According to r2SCAN, KTi3Bi3Te [R-3m] has a V/N of 26.8 Å3/atom.
At the r2SCAN level, Mg6GaAl2 [P-62m] shows a V/N of 20.1 Å3/atom.